Within PBEsol, tetragonal PtTa$_8$ in I4/mmm is found to have an incompressibility of 222 GPa.
The (001) surface of NiV2S4 in C2/m (10.4 Å film) was studied in PBEsol+DMFT, where its largest paramagnetic-state d-shell local moment at long times equals 0.555 Bohr magnetons, its maximum instantaneous local moment of a d shell equals 1.919 Bohr magnetons and its QP mass enhancement equals 1.591.
the tetragonal ordered Mg$_{0.8}$Zn$_{0.2}$Cu(110) surface in P4/mmm (thickness t = 4.4 Å) was studied in HSE06 (remark: doubtful), where its density of electronic states g(E) within roughly 0.2 eV on either side of the Fermi level equals 0.372 states/eV per atom.
Within PBEsol, a neutral Al vacancy in CaScPt2Al in I-4m2 (45-atom cell, from the pure elements) is found to have a formation enthalpy of 2.13 eV.
The neutral point defect $\mathrm{Zn_{Sc}}$ in cubic Zn$_4$ScLa in F-43m (24-atom supercell, referenced to the pure elements) was studied in r²SCAN+SOC, where its formation enthalpy equals 0.89 eV.
rhombohedral Pd$_4$Rh in R-3m was studied in PET-OMat-S (machine-learned potential), where its minimum optical phonon frequency ω$_{min}$ at the Γ point (imaginary modes negative) equals 50.02 cm-1.
the tetragonal CoTa$_4$Si(101) surface in P4/mcc (thickness t = 5.8 Å) was studied in SevenNet-l3i5 (machine-learned potential), where its E$_{surf}$ equals 2.16 J/m².
Within PBEsol, the neutral point defect $\mathrm{Va_{Pd}}$ (site 6 of 6) in triclinic InPd$_3$As in P1 (cell size N$_{atoms}$ = 30) is found to have a density of electronic states g(E) within roughly 0.4 eV on either side of the Fermi level of 0.414 states/eV per atom.
The point defect $\mathrm{Pb_{Ti}}$ in L12 Al$_3$Ti in Pm-3m (doped with 6.25% lead) was studied in r²SCAN+SOC, where its density of electronic states g(E) within roughly 0.4 eV on either side of the Fermi level equals 0.510 states/eV per atom.
orthorhombic GaMn$_2$ZrHf$_3$Sb$_2$ in Amm2 was studied in HISS (remark: not the ground state; doubtful: it relaxed to a cell whose proportions differ from the given one's by over 8%), where its calculated E$_g$ equals 0.00 eV.
The point defect $\mathrm{Al_{Si}}$ in monoclinic Cu$_5$Si in Cm (1-in-6 replacement) was studied in HSE06, where its density of electronic states g(E) within roughly 0.4 eV on either side of the Fermi level equals 0.222 states/eV per atom.
Within r2SCAN, a neutral Sn-on-Bi antisite in Sr3PdSn3Bi2 in P31m (27-atom cell) is found to have an avg. 1NN radial relaxation around the defect (+ outward, − inward) of -0.044 Å and a largest displacement of a host atom of 0.111 Å.